Compound & Space group & System & Method & Remark & Result \\
\hline
PtTe & R3̄m, No. 166 & point defect Na_Pt, 1 in 14 & PET-MAD-S 1.6 (machine-learned potential) & doubtful: it includes the strain energy of another functional's geometry & substitutional energy 1.31 eV \\
ordered Zr₀.₇₅Ti₀.₂₅V₂N & I4mm, No. 107 & - & PET-OMat-S (machine-learned potential) & - & V/N 12.9 Å³ per atom \\
AgAl & Pmmn & - & DFT (PBEsol) & - & density of states within about 0.4 eV of the Fermi energy 0.245 states/eV per atom \\
ordered Li₂BeSn₀.₇₅Ge₀.₂₅ & P4̄3m, No. 215 & - & HSEsol & - & electron band mass 0.31 m0 \\
La₂CuZn₄Al₃ & P4̄m2, No. 115 & point defect Cd_Al (4-fold site), 6.67% Cd & hybrid DFT (HSE06) & - & density of states within about 0.4 eV of the Fermi energy 0.360 states/eV per atom \\
L21 GdPd₂In & - & (110) surface, 9.5 Å film & HISS & - & total magnetic moment per atom 1.82 μB per atom \\
Pd2BiO4 & P-1 & In substituting for Bi, 1 in 4 & DFT (r2SCAN) & - & substitutional energy -0.31 eV \\
ordered Cd₀.₈Zn₀.₂S & I4̄, No. 82 & - & DFT (r2SCAN) & - & hole effective mass (harmonic mean over directions) 0.359 m0 \\